First-principles data

r2SCAN meta-GGA gives Sc on Hf's site next to Si on Hf's site in HfO2 (Pca21) (charge -1, C1 symmetry) (remark: the structure may be metastable in r2SCAN) a mean Si–O distance (defect Si to 3 O neighbours) of 1.683 Å and a total spin magnetic moment of 0 μB. RPBE at r²SCAN's lattice predicts that N on O's site next to Si on Al's site in rhombohedral LaAlO3 (R-3c) (charge +4, C1 symmetry) has a mean Si–O distance (defect Si to 3 O neighbours) of 1.613 Å and a mean N–O distance (defect N to 2 O neighbours) of 1.471 Å. r2SCAN meta-GGA gives Si on Y's site next to interstitial O in cubic Y2O3 (Ia-3) (charge +1, C1 symmetry) a mean Si–O distance (defect Si to 3 O neighbours) of 1.647 Å, an O–O bond length at the defect of 1.469 Å and a total spin magnetic moment of 0 μB.